DFT (r2SCAN) run on Cu3TaS2Te2 (space group Cmm2, #35), -3% uniaxial strain parallel to [010] finished: lattice parameter along the a axis = 8.025 Å, b = 8.049 Å, cell parameter along the c axis = 5.720 Å, theoretical density = 6.211 g/cm^3, mean NN distance = 2.394 Å, shortest S–neighbor distance in the first coordination shell = 2.306 Å
hybrid DFT (HSE06) run on mercury lead chloride (HgPb2Cl4) (space group C2/m, #12) finished: theoretical energy band gap = 3.05 eV
DFT (r2SCAN) run on RbSnInBr4Cl2 (space group C2, #5) (remark: without LO-TO splitting) finished: highest-frequency Γ mode without LO–TO splitting = 233 cm-1
SG4 run on brownmillerite Sr2In2O5, -0.8% uniaxial strain parallel to [100] finished: energy difference ΔE with respect to the unstrained lattice = 0.361 meV per atom, uniaxial tensile stress (negative in compression) = -0.804 GPa
PET-OMat-S (machine-learned potential) run on Zr6Cr3Ir2Pt intermetallic (space group Cmmm, #65) finished: enthalpy of formation = -0.41 eV/atom
DFT (r2SCAN) run on ordered AlP0.8As0.2 (space group I-4m2, #119), at 3 GPa finished: softest optical mode frequency at q = 0 (negative if unstable) = 92.94 cm-1, lattice thermal conductivity (κ_xx + κ_yy + κ_zz)/3 at room temperature = 55.19 W m-1 K-1, 300 K lattice thermal conductivity (LTC) transverse to the c axis = 64.89 W m-1 K-1, mean phonon thermal conductivity κ_ph at room temperature, excluding phonon-isotope scattering = 55.19 W m-1 K-1
HISS run on Mo5RhAl2 intermetallic (space group P-4m2, #115) finished: theoretical energy band gap = 0.00 eV
SevenNet-0 (machine-learned potential) run on Si2SnGe (space group Cc), -2% uniaxial strain along [001] finished: atomic volume = 24.3 Å3/atom
DFT (PBEsol) run on BaMg2O3 (space group Immm), -0.8% biaxial strain in the (100) plane (remark: without LO-TO splitting) finished: highest-frequency Γ mode without LO–TO splitting = 539 cm-1
SOGGA11 run on YZrSn4 intermetallic (space group F-43m, #216) finished: softest optical mode frequency at q = 0 (negative if unstable) = -66.13 cm-1
r2SCAN+D3(BJ) run on PtAsO2F6 (space group Cmmm) finished: atomic volume = 12.9 Å3/atom
PET-OMAD-S (machine-learned potential) run on Ta2NbW5 intermetallic (space group Pmm2, #25) finished: atomic volume = 16.6 Å3/atom
SevenNet-0+D3(BJ) (machine-learned potential) run on Mg2GeSe4 (space group Fd-3m, #227) finished: atomic volume = 23.1 Å3/atom
r2SCAN+rVV10 run on ordered GaP0.6As0.4 (space group R3m, #160) (remark: doubtful: it includes the strain energy of another functional's geometry) finished: enthalpy of formation = -0.47 eV/atom
DFT (PBEsol) run on hexagonal TiB2, +2.4% (10-10) biaxial strain finished: softest optical mode frequency at q = 0 (negative if unstable) = 477.5 cm-1
WC run on Cu3YAl2O6 (space group C2/m) (remark: doubtful: it includes the strain energy of another functional's geometry) finished: ΔH_mix relative to CuAlO2 (R-3m) and CuYO2 (R-3m) = 75.42 meV per atom
hybrid DFT (HSE06) run on V4GaSn intermetallic (space group P4/mmm, #123) (remark: without LO-TO splitting) finished: highest-frequency Γ mode without LO–TO splitting = 359 cm-1
DFT (r2SCAN) run on MnRh4 intermetallic (space group I4/m, #87) (remark: not the ground state) finished: theoretical density = 11.25 g/cm^3, mean NN distance = 2.667 Å, lattice parameter along the a axis = 6.000 Å, cell parameter along the c axis = 3.825 Å, mean distance d_avg of the 12 nearest atoms from the Mn site = 2.693 Å
HSE06+D3 run on Se2Te (space group C2, #5) finished: atomic volume = 30.7 Å3/atom
DFT (PBEsol) run on MgWPd6 intermetallic (space group P4/mmm, #123) finished: softest optical mode frequency at q = 0 (negative if unstable) = 109.3 cm-1
WC run on Mg2PbGeAs4 (space group I-4, #82) finished: Voigt–Reuss–Hill shear modulus = 20.87 GPa, Young's modulus (Voigt–Reuss–Hill average) = 55.04 GPa, elastic stiffness coefficient c11 = 70.20 GPa, elastic stiffness coefficient c12 = 40.51 GPa, elastic stiffness coefficient c13 = 42.06 GPa
DFT (PBEsol) run on LaHO2 (space group P21/m, #11) finished: softest optical mode frequency at q = 0 (negative if unstable) = -273.3 cm-1, orientationally averaged electronic relative permittivity ε_r,∞ = 3.961, directionally averaged long-wavelength refractive index = 1.990; vs measured: refractive index = 1.798 (at 589 nm)
DFT (LDA) run on strontium lanthanum oxide (Sr3La4O9) (space group R32, #155) (remark: doubtful: it includes the strain energy of another functional's geometry) finished: enthalpy of formation = -3.39 eV/atom
hybrid DFT (HSE06) run on ordered Cd0.5Mg0.5S0.75Se0.25 (space group Pmm2, #25) finished: enthalpy of formation = -1.15 eV/atom